Calculated properties

Calculations on tetragonal vanadium iron silicide (VFe5Si4) in No. 123 with r2SCAN meta-GGA yield a mean Bader charge (V) of 0.94 e, a mean Bader charge (Fe) of -0.57 e and a mean Bader charge (Si) of 0.48 e.
Calculations on monoclinic sodium yttrium silver selenide (Na2Y3AgSe6) in No. 12 with r2SCAN+rVV10 yield a mean Bader charge (Na) of 0.86 e, a mean Bader charge (Ag) of 0.44 e, a mean Bader charge (Y) of 1.97 e and a mean Bader charge (Se) of -1.34 e.
Calculations on monoclinic Ca-Ni-Cu compound CaNiCu in No. 8 with r2SCAN meta-GGA yield a mean Bader charge (Ca) of 1.33 e, a mean Bader charge (Ni) of -0.73 e and a mean Bader charge (Cu) of -0.60 e.
Calculations on Rb2CdNp3S8 in Cm with r2SCAN+rVV10 yield a mean Bader charge (Rb) of 0.85 e, a mean Bader charge (Cd) of 1.00 e, a mean Bader charge (Np) of 2.05 e and a mean Bader charge (S) of -1.11 e.
With r2SCAN+rVV10, we obtain for Cs2OsP2 in Ibam a mean Bader charge (Cs) of 0.72 e, a mean Bader charge (Os) of -0.12 e and a mean Bader charge (P) of -0.66 e.
Calculations on La2PdAu4Ga3 in P-4m2 with r2SCAN meta-GGA yield a mean Bader charge (La) of 1.68 e, a mean Bader charge (Pd) of -0.40 e, a mean Bader charge (Au) of -0.99 e and a mean Bader charge (Ga) of 0.33 e.
With r2SCAN meta-GGA, we obtain for orthorhombic Ag-Au-Bi compound Ag5Au6Bi in No. 71 a mean Bader charge (Ag) of 0.21 e, a mean Bader charge (Au) of -0.27 e and a mean Bader charge (Bi) of 0.58 e.
Calculations on rhombohedral In6GeBr8 in No. 148 with r2SCAN+rVV10 yield a mean Bader charge (In) of 0.71 e, a mean Bader charge (Ge) of 0.98 e and a mean Bader charge (Br) of -0.66 e.